[PBEsol ΔSCF on r²SCAN+rVV10 geometries] Ir(111)-(2×2)-O (θ = 1/4, fcc sites), C atom (in CH; bonded to H, and to O and Ir of the surface) of reacted CH2 (split into CH (on Ir and O) and H (on Ir)), coverage 0.98 per nm² (remark: not checked against measurements; other products may be lower): EB(C 1s) + Φ(adsorbate-free surface) − EB(C 1s of C bonded to 4 H in gas-phase CH4) = 0.16 eV
[r²SCAN] copper in Fm-3m, No. 225, substitutional-interstitial Mg-N pair (Mg on the Cu site), 108-site supercell, 4.05 Å apart, sharing 1 host neighbour, N beside 6 Cu (remark: not checked against measurements): E_bind (> 0 attractive, < 0 repulsive) = 0.015 eV